| Compound | Space group | Theory | Result |
|---|---|---|---|
| LiPO3 | P21/c | r²SCAN shifted to the HSE06 gap | refractive index in the long-wavelength limit 1.53; optical dielectric constant 2.34; optical constant n at 589 nm 1.54; long-wavelength birefringence 0.028; double refraction for 589 nm light 0.029; Abbe number 85 |
| orthorhombic InScNiTe3 | No. 63 | r²SCAN+rVV10 | g(EF) 0.45 per eV per atom |
| tetragonal MnRbTe2 | No. 119 | r²SCAN+rVV10 | occupation n_4p per Rb atom 6.0; barycentre of the filled part of the Rb 4p band referenced to the Fermi energy -11.23 eV; occupation n_3d per Mn atom 5.4; barycentre of the filled part of the Mn 3d band referenced to the Fermi energy -3.17 eV; occupation n_5s per Te atom 1.8; barycentre of the filled part of the Te 5s band referenced to the Fermi energy -10.43 eV |
| orthorhombic Ga2Cu2PdLa | No. 65 | r²SCAN | ΔHf -0.5 eV per atom |